Simulation summary

When a neutral vacant S site (Va_S) in a sheet of Ga2SeS (36-atom cell) is calculated with rev-vdW-DF2 (remark: doubtful), the electron affinity is 5.03 eV.
In experiments on the (110) surface of InSb (F-43m), the electron affinity is 4.59 eV (single crystal, (110) face, photoelectric threshold minus gap). We ran PBE on the (110) surface plane of zinc-blende InSb [F-43m] (9.4 Å film) and found that its electron affinity is 3.87 eV.